Simulation summary

clean (110) facet of W, reaction HfCp(NMe2)3 → C11H22HfN3* + H* (by C-H scission; HfCp(NMe2)3 = (cyclopentadienyl)tris(dimethylamido)hafnium) at a full inhibitor layer of CF3COOH (bound by CF3COOH → C2OF3* + O* + ½ H2; 3.4 per nm²), 1.48 nm² supercell by optB88-vdW//r2SCAN+rVV10 (remark: not checked against measurements) -> TS energy relative to separated reactants -1.56 eV, change in transition-state energy on inhibition, inhibited minus uninhibited, most favourable site on each surface 0.96 eV
OH-terminated α-cristobalite SiO2(101), 4.9 single SiOH/nm², reaction O-Hf(NEtMe)3* + O3 → O-Hf(NEtMe)2(NMeCHMe-OOOH)* (oxidant's insertion; following O-H* + Hf(NEtMe)4 → O-Hf(NEtMe)3* + HNEtMe; the grafted Hf is bonded to one O and one OH of the surface), 1.63 nm² surface cell by RPBE//r2SCAN+rVV10 (remark: not checked against measurements; a higher saddle may lie on the way; a spin crossing wasn't calculated; one determinant describes ozone poorly) -> transition state energy with respect to the isolated reactants -0.60 eV, ΔE‡_rev (referenced to an intermediate) 1.09 eV
clean (110) facet of Mo, reaction [C5H4N]* + Ru(EtCp)2 → EtCp* + [C5H4N]Ru(EtCp)* (Ru(EtCp)2 = bis(ethylcyclopentadienyl)ruthenium) at a full inhibitor layer of pyridine (bound by pyridine → C5H4N* + ½ H2; 4.6 per nm²), 1.54 nm² supercell by rev-vdW-DF2//r2SCAN+rVV10 (remark: not checked against measurements; from a constrained structure, not a true saddle) -> TS energy relative to separated reactants 5.52 eV, transition-state energy relative to the adsorbed state 6.18 eV
TiN (100), bare, reaction [C2H5O]* + Ru(EtCp)(dmpd) → dmpd* + [C2H5O]Ru(EtCp) (Ru(EtCp)(dmpd) = (2,4-dimethylpentadienyl)(ethylcyclopentadienyl)ruthenium) at a full inhibitor layer of ethanol (bound by EtOH → C2H5O* + ½ H2; 6.7 per nm²), 1.78 nm² supercell by r2SCAN+rVV10 (remark: not checked against measurements; from a constrained structure, not a true saddle; its electronic state is in doubt) -> TS energy relative to separated reactants 5.77 eV, transition-state energy relative to the adsorbed state 6.32 eV